DFT results

Q: What does DFT-HSE06 give for CrS (space group Pbcm)?
A: The calculated Eg is 0.34 eV.